formula	case	method	remark	core-level C 1s binding-energy shift (relative to C bonded to 3 H and C in gaseous AlEt3, after adding the adsorbate-free surface's work function) [eV]
bare Ru(0001) surface	C atom (bonded to 3 H and C; C-C 1.53 Å) of intact adsorbed AlEt3, coverage 0.99 per nm²	RPBE ΔSCF on r²SCAN+rVV10 geometries	not checked against measurements; partly dissociated, with a bond stretched by over 18%	-0.98